Computed values

formula	symmetry	experiment	functional	remark	ΔEf [eV per atom]
Ca2Si2Se3Te3	Cm	-	vdW-DF-cx	doubtful: it includes the strain energy of another functional's geometry	-0.62
lutetium orthoniobate	P2₁	-	r²SCAN	doubtful: it includes the strain energy of another functional's geometry	-3.35
MgV₆As₃P	P6̄m2	-	GGA-PBE	-	-0.53
tungstic oxide	P2₁/c	WO3 (monoclinic, P21/c): formation enthalpy = -842.7 kJ/mol (298 K)	GGA-PBEsol	-	-2.21
ordered Si₂.₅Ge₀.₅N₄	Pm	-	LAK	doubtful: it includes the strain energy of another functional's geometry	-1.09
TaNb₂P₃	Cm	-	GGA-PBE	doubtful: it includes the strain energy of another functional's geometry	-1.01
YGa₄N₅	R3̄m	-	GGA-PBE	doubtful: it includes the strain energy of another functional's geometry	-0.24
Ca₂TeO₅	C2/c	-	SevenNet-0 (machine-learned potential)	-	-2.18